Sc4COS2 (P2/m) by r2SCAN → colour CIELAB (L*) 52, colour CIELAB (a*) -2, colour CIELAB (b*) -11, colour CIELAB (C*) 11
Li4BaYb2As4 (Immm) by HSE06 → calculated band gap 0.0 eV
ordered Mg0.5Zn0.5Ga (#62) by r2SCAN → states at the Fermi level per eV per atom of its element (Zn 3d) 0.012, states at the Fermi level per eV per atom of its element (Ga 4s) 0.092, states at the Fermi level per eV per atom of its element (Ga 4p) 0.28
Hf5Bi4 (#87) by r2SCAN+rVV10 → formation energy -0.2 eV/atom
YO (R-3m) by r2SCAN → field gradient Vzz (O) -2.30 ×10²¹ V/m², field gradient's asymmetry (O) 0.00, quadrupole coupling size (O) 1.42 MHz, highest NQR line (O) 0.427 MHz
TaNi4Ir (#216) by r2SCAN → absorption of a small sphere in water (400 to 700 nm) 11 μm²/μm³, absorption of a small sphere in water (700 to 1350 nm) 3.8 μm²/μm³
Zr6CuAg (I4/mmm) by r2SCAN → reflectance (450 nm) 54 %, reflectance (550 nm) 61 %, reflectance (633 nm) 66 %, reflectance (650 nm) 66 %
Hf2Ti3Sb2 (#12) by r2SCAN → mean Bader basin volume (Hf) 19.9 Å³, mean Bader basin volume (Ti) 14.2 Å³, mean Bader basin volume (Sb) 29.9 Å³